First-principles data

| Formula | Functional | Remark | Activation energy from the adsorbed reactant [eV] |
|---|---|---|---|
| the reaction SiHOH* → SiOH* + H* on Si-terminated Mo3Si(110) | rev-vdW-DF2 | this method missed its lab check; the top lies below the separated reactants or products | 0.20 |
| the reaction Mo(NH2)(CO)* → Mo(CO)* + NH2* on Mo/N-terminated β-Mo2N(001) | RPBE//rev-vdW-DF2 | - | 1.11 |